DFT results

Cu2MgSnTe4 [I-42m]
functional: r2SCAN+rVV10 with independent particles and HSE06's gap, where absorption reaches 1 per μm
photon energy at α = 1 × 10⁴ cm⁻¹: 0.96 eV

pyrochlore Gd2Ru2O7
functional: r2SCAN with the gap of HSE06, with independent particles
Im(ñ) of the film at 365 nm: 0.77
real part of the film's complex refractive index at 365 nm: 2.70